Simulation summary

When MgCdSSe (P3m1) (at 8 GPa) is calculated with DFT-r2SCAN, the length of lattice vector a is 4.013 Å, the unit-cell parameter c is 6.568 Å, the ρ is 4.492 g/cm^3, the mean distance to the closest neighbouring atom is 2.429 Å, the min. Mg–1NN distance is 2.391 Å and the maximum first-shell bond length around magnesium is 2.475 Å.

When CsRb3Sr2Ca2As4 (Fmm2, orthorhombic) (under 0.5 GPa pressure) is calculated with DFT-r2SCAN, the volume is 37.0 Å³/atom.